Crystal; Space group; System; Method; Remark; Energy difference ΔE relative to the ferromagnetically initialised solution [meV per Cr atom]
CrCdO6I; P-31c; spins alternating (0001) planes; DFT-PBEsol; -; 0.26
Sb2CrO2S3; I4/mmm; spins alternating (101) planes; DFT (r2SCAN); doubtful: it includes the strain energy of another functional's geometry; 65.29